Computed values

| Formula | Space group | System | experimental value | Functional | Remark | Result |
|---|---|---|---|---|---|---|
| AlTiLaGe2 | I-4m2 | (100) face, 10.2 Å slab | - | r2SCAN+SOC | - | work function 4.05 eV |
| SnGaAg2Ba | P4/nmm | (100) face, 7.1 Å slab | - | CHGNet 0.3.0 (machine-learned potential) | - | surface energy γ 0.31 J m⁻² |
| SnLa3O2 | I4/mmm | neutral interstitial C atom (C_i), 30-atom host supercell, chemical potentials taken from the elemental phases | - | r2SCAN | - | formation energy E_f 1.41 eV |
| Ag5Pd4 | I4/mmm | - | - | SOGGA | - | electronic DOS in a window of about ±0.2 eV centered on the Fermi energy 0.458 states/eV per atom |
| c-zirconium(IV) nitride | - | K replacing Zr (K_Zr), 1 out of 12 | undoped Zr3N4 (cubic Th3P4 type, I-43d): band gap = 1.6 eV (direct; spectroscopy combined with theory, soft X-ray spectroscopy) | BEEF-vdW | - | calculated largest spacing between adjacent energy levels near the Fermi level 1.155 eV; calculated gap between the highest occupied and lowest unoccupied levels 0.000 eV |
| ZnRbP | P-6m2 | - | - | HSE06 | - | calculated min. direct gap 1.433 eV; m_h* (harmonic average over directions) 0.268 m_e |
| Nb4Ta3N7 | Amm2 | C replacing N (C_N) (site 1 of 7), with 14.3% carbon | - | r2SCAN | - | a-axis length 2.875 Å; length of lattice vector b 2.960 Å; unit-cell parameter c 35.90 Å; average bond length at the dopant site (6 nearest neighbors) 2.236 Å; atomic volume change ΔΩ/Ω_0 0.771 % |
| molybdenum phosphide (MoP) | I4_1md | (110) face, 7.9 Å slab | - | HSE06 | - | work function 4.45 eV |
| Co4RuNi3Si3Ge | Pm | - | - | r2SCAN | - | calculated electronic band gap 0.00 eV |
| IrRuBaAs2 | I-4m2 | (100) face, 8.2 Å slab | - | HISS | - | work function 4.05 eV |
| CoFe5Mn2Hf4 | C2/m | - | - | MACE-MPA-0 (machine-learned potential) | - | G_H 66.03 GPa; Young's modulus (Voigt–Reuss–Hill average) 174.2 GPa; highest zone-center phonon frequency of the computed cell 295.1 1/cm; E_mix (ref. Hf2MnCo3 and Hf2MnFe3, both R-3m) 3.811 meV per atom; ν (Hill average) 0.319; longitudinal acoustic velocity (polycrystalline average) 4.685 km/s |
| CuBa2O4 | I4/mmm | (001) face, 12.8 Å slab | - | PBEsol | - | calculated electronic band gap 0.00 eV |
| strontium iron niobate (Sr2FeNbO6) | P2_1/c | (010) face, 8.3 Å slab | - | HSE06 | not the ground state | ionization potential 6.33 eV |
| In3GaAl3N7 | R3m | C substituting for N (site 3 of 7), 1 in 21 | - | LDA | - | calculated gap between the highest occupied and lowest unoccupied levels 0.000 eV |
| Pt4Rh4Ti3ScMg4 | P-42m | - | - | HSE06 | - | mean atomic volume 15.2 Å³/atom |
| Ga7ZnCa2 | P-4m2 | neutral Ca-site vacancy (V_Ca), 30-site supercell | - | HISS | - | electronic DOS in a window of about ±0.4 eV centered on the Fermi energy 0.214 states/eV per atom |